First-principles data

## O vacancy binding two H atoms in amorphous In-Zn-O (In:Zn = 2:1), mean value over the sites
DFT-HSE06 results
remark: a learned potential made the glass; not checked against measurements
reaction energy per H atom for vacancy filling by H<sub>2</sub> gas (negative if favourable), vacancy charge 0 empty and 0 filled, E<sub>F</sub> at the conduction band minimum: 0.20 eV
reaction energy per H atom for vacancy filling by H<sub>2</sub> gas (negative if favourable), vacancy charge +2 empty and 0 filled, E<sub>F</sub> at the conduction band minimum: 0.69 eV

## O vacancy holding one H in amorphous Ga-Zn oxide (Ga:Zn = 1:1), mean over the 4 sites having 1 Ga and 2 Zn as neighbours
DFT-HSE06 results
remark: a learned potential made the glass; not checked against measurements
reaction energy per H atom for vacancy filling by H<sub>2</sub> gas (negative if favourable), vacancy charge 0 empty and +1 filled, E<sub>F</sub> at the conduction band minimum: 0.24 eV
reaction energy per H atom for vacancy filling by H<sub>2</sub> gas (negative if favourable), vacancy charge +2 empty and +1 filled, E<sub>F</sub> at the conduction band minimum: -0.96 eV

## an O vacancy holding two H in amorphous In-Ga-Zn oxide (In:Ga:Zn = 10:1:1), mean over sites
HISS results
remark: a learned potential made the glass; not checked against measurements
reaction energy per H atom for vacancy filling by H<sub>2</sub> gas (negative if favourable), vacancy charge 0 empty and 0 filled, E<sub>F</sub> at the conduction band minimum: 0.12 eV
reaction energy per H atom for vacancy filling by H<sub>2</sub> gas (negative if favourable), vacancy charge +2 empty and 0 filled, E<sub>F</sub> at the conduction band minimum: 0.05 eV

## one H atom captured in an O vacancy in a-InGaZnO_x (In:Ga:Zn = 1:1:2), mean value over the sites
DD-PBE0 results
remark: a learned potential made the glass; not checked against measurements
reaction energy per H atom for vacancy filling by H<sub>2</sub> gas (negative if favourable), vacancy charge 0 empty and +1 filled, E<sub>F</sub> at the conduction band minimum: 0.17 eV
reaction energy per H atom for vacancy filling by H<sub>2</sub> gas (negative if favourable), vacancy charge +2 empty and +1 filled, E<sub>F</sub> at the conduction band minimum: -0.99 eV

## one H atom captured in an O vacancy in a-InGaZnO_x (In:Ga:Zn = 2:1:1), mean value over the sites
HSE06 (relaxed in HSE06) results
remark: a learned potential made the glass; not checked against measurements
reaction energy per H atom for vacancy filling by H<sub>2</sub> gas (negative if favourable), vacancy charge 0 empty and +1 filled, E<sub>F</sub> at the conduction band minimum: -0.41 eV
reaction energy per H atom for vacancy filling by H<sub>2</sub> gas (negative if favourable), vacancy charge +2 empty and +1 filled, E<sub>F</sub> at the conduction band minimum: -0.48 eV

## an O vacancy holding two H in amorphous In-Ga-Zn oxide (In:Ga:Zn = 4:2:3), mean over sites
DD-PBE0 results
remark: a learned potential made the glass; not checked against measurements
reaction energy per H atom for vacancy filling by H<sub>2</sub> gas (negative if favourable), vacancy charge 0 empty and 0 filled, E<sub>F</sub> at the conduction band minimum: 0.22 eV
reaction energy per H atom for vacancy filling by H<sub>2</sub> gas (negative if favourable), vacancy charge +2 empty and 0 filled, E<sub>F</sub> at the conduction band minimum: -0.01 eV

## H_O in a-InGaZnO<sub>4</sub> (cooling rate 270 K/ps), mean over the 4 sites having 2 In and 1 Ga as neighbours
DFT-HSE06 results
remark: a learned potential made the glass; not checked against measurements
reaction energy per H atom for vacancy filling by H<sub>2</sub> gas (negative if favourable), vacancy charge +2 empty and +1 filled, E<sub>F</sub> at the conduction band minimum: -0.84 eV

## O vacancy binding two H atoms in amorphous In-Zn-O (In:Zn = 1:5), mean value over the sites
DFT-HSE06 results
remark: a learned potential made the glass; not checked against measurements
reaction energy per H atom for vacancy filling by H<sub>2</sub> gas (negative if favourable), vacancy charge 0 empty and 0 filled, E<sub>F</sub> at the conduction band minimum: 0.00 eV
reaction energy per H atom for vacancy filling by H<sub>2</sub> gas (negative if favourable), vacancy charge +2 empty and 0 filled, E<sub>F</sub> at the conduction band minimum: 0.15 eV